Calculated properties

HgTe [P3221] by optB86b-vdW → net magnetic moment μ 0.0 Bohr magnetons per atom
PdCu47Ge6 [P1] by r2SCAN → shear modulus 45 GPa, Young modulus 123 GPa